Simulation summary

Cu4Zn2SiGeS4Te4 (space group Amm2)
functional: PBEsol
energy of mixing from Cu2ZnGeS2Te2 and Cu2ZnSiS2Te2 in the Fmm2 structure: 0.923 meV/atom